{"compound": "monoclinic Ta12Nb3Hg3N7", "space_group": "C2/m, no. 12", "method": "DFT-r2SCAN", "magnetization M [μB per atom]": 0.00}
{"compound": "monoclinic BiGa(BO3)2", "space_group": "C2, no. 5", "method": "r²SCAN+rVV10", "magnetization M [μB per atom]": 0.00}
{"compound": "K2YNi4Ge4", "space_group": "I4/mmm", "method": "r²SCAN+rVV10", "magnetization M [μB per atom]": 0.00}
{"compound": "monoclinic Li17In21O40", "space_group": "Cm, no. 8", "method": "DFT-r2SCAN", "magnetization M [μB per atom]": 0.00}
{"compound": "CuMgZnTe3", "space_group": "P-1", "method": "r²SCAN+rVV10", "magnetization M [μB per atom]": 0.00}
{"compound": "Th2MoO4(AsO4)2", "space_group": "C2/c", "method": "DFT-r2SCAN", "magnetization M [μB per atom]": 0.00}
{"compound": "orthorhombic Sc3SbO7", "space_group": "C2221, no. 20", "method": "DFT-r2SCAN", "magnetization M [μB per atom]": 0.00}
{"compound": "trigonal Zr7C4O2N2", "space_group": "P-3m1, no. 164", "method": "DFT-r2SCAN", "magnetization M [μB per atom]": 0.00}
{"compound": "BeZnSn2As4", "space_group": "I-4", "method": "DFT-r2SCAN", "magnetization M [μB per atom]": 0.00}
{"compound": "Ca6Sb2Te3", "space_group": "C2/m", "method": "r²SCAN+rVV10", "magnetization M [μB per atom]": 0.00}
{"compound": "orthorhombic K2Zn2ThSe3S2", "space_group": "Cmcm, no. 63", "method": "DFT-r2SCAN", "magnetization M [μB per atom]": 0.00}
{"compound": "hR24-tungsten triboride", "method": "DFT-r2SCAN", "magnetization M [μB per atom]": 0.00}
{"compound": "hexagonal Mo2Ge2C", "space_group": "P63/mmc, no. 194", "method": "DFT-r2SCAN", "magnetization M [μB per atom]": 0.00}
{"compound": "rhombohedral Ti3Re2C4", "space_group": "R-3m, no. 166", "method": "DFT-r2SCAN", "magnetization M [μB per atom]": 0.00}
{"compound": "hexagonal Mo5N6", "space_group": "P63/mcm, no. 193", "method": "DFT-r2SCAN", "magnetization M [μB per atom]": 0.00}
{"compound": "rhombohedral lanthanum indate", "space_group": "R-3, no. 148", "method": "DFT-HSE06", "magnetization M [μB per atom]": 0.00}
{"compound": "rhombohedral Zn15Hf16OsO48", "space_group": "R3, no. 146", "method": "DFT-HSE06", "magnetization M [μB per atom]": 0.00}
{"compound": "orthorhombic Co4Ni5Al", "space_group": "Cmmm, no. 65", "method": "DFT-r2SCAN", "magnetization M [μB per atom]": 0.99}
{"compound": "orthorhombic YCuZn", "space_group": "Pnma, no. 62", "method": "DFT-r2SCAN", "magnetization M [μB per atom]": 0.00}
{"compound": "cubic CsBiO3", "space_group": "Fd-3m, no. 227", "method": "r²SCAN+rVV10", "magnetization M [μB per atom]": 0.00}
{"compound": "cubic hafnium dinitride", "space_group": "Pa-3, no. 205", "method": "DFT-r2SCAN", "magnetization M [μB per atom]": 0.00}
{"compound": "orthorhombic VCo2Ru", "space_group": "Cmcm, no. 63", "method": "DFT-r2SCAN", "magnetization M [μB per atom]": 0.00}
{"compound": "orthorhombic CoPd2", "space_group": "Immm, no. 71", "method": "DFT-r2SCAN", "magnetization M [μB per atom]": 0.91}
{"compound": "TaNbSi", "space_group": "Fmmm", "method": "DFT-r2SCAN", "magnetization M [μB per atom]": 0.00}
{"compound": "VSbO4", "space_group": "P21/c", "method": "r²SCAN+rVV10", "magnetization M [μB per atom]": 0.00}
{"compound": "Sr2Si3O8", "space_group": "P-1", "method": "DFT-HSE06", "magnetization M [μB per atom]": 0.00}
{"compound": "tetragonal ZrPt12", "space_group": "I4/mmm, no. 139", "method": "DFT-r2SCAN", "magnetization M [μB per atom]": 0.00}
{"compound": "Cd2Cr3IrSe8", "space_group": "P4332", "method": "DFT-r2SCAN", "magnetization M [μB per atom]": 0.64}
{"compound": "tetragonal NaLiIn2Te4", "space_group": "I-4, no. 82", "method": "HSE06+D3", "magnetization M [μB per atom]": 0.00}
{"compound": "CsY5Ni4Bi4Te2", "space_group": "P3m1", "method": "r²SCAN+rVV10", "magnetization M [μB per atom]": 0.00}
{"compound": "Ni2TlP2", "space_group": "I4/mmm", "method": "DFT-r2SCAN", "magnetization M [μB per atom]": 0.00}
{"compound": "K3AgSe", "space_group": "Pnma", "method": "r²SCAN+rVV10", "magnetization M [μB per atom]": 0.00}